SCAN+rVV10 gives platinum on the iridium site (site 2 of 2) in rhombohedral Ir1 Mg3 O6 in R-3 (1/4 substitution) (remark: not the ground state) a theoretical maximum bandgap in the neighbourhood of the Fermi energy of 0.202 eV and a theoretical occupied-unoccupied gap of 0.050 eV. DFT-HSE06 predicts that antimony on the tin site (site 2 of 2) in tetragonal ordered Sn0.375Si0.625 in I-42m (1/15 substitution) (remark: doubtful: it includes the strain energy of another functional's geometry) has a ΔE_sub of 1.02 eV.